Simulation summary

binary-encounter-Bethe (BEB) theory on G0W0 levels//ωB97X-D3(BJ) run on gaseous TiCl(NH2)3, name: triamidochlorotitanium (remark: not checked against measurements) finished: Maxwellian EII rate coefficient at kT_e = 2 eV = 4.8e-16 m³/s, Maxwellian EII rate coefficient at kT_e = 3 eV = 3.9e-15 m³/s, Maxwellian EII rate coefficient at kT_e = 5 eV = 2.4e-14 m³/s, Maxwellian EII rate coefficient at kT_e = 10 eV = 1.2e-13 m³/s
binary-encounter-Bethe (BEB) theory on G0W0 levels//ωB97X-D3(BJ) run on gaseous GeH, name: germylidyne radical (remark: not checked against measurements) finished: Maxwellian EII rate coefficient at kT_e = 2 eV = 6.2e-16 m³/s, Maxwellian EII rate coefficient at kT_e = 3 eV = 3.3e-15 m³/s, Maxwellian EII rate coefficient at kT_e = 5 eV = 1.5e-14 m³/s, Maxwellian EII rate coefficient at kT_e = 10 eV = 5.3e-14 m³/s